DFT results

TiVGe₂Si₂ (space group F222) / DFT-PBE / N(E) within ~0.2 eV of E_F 0.366 states/eV per atom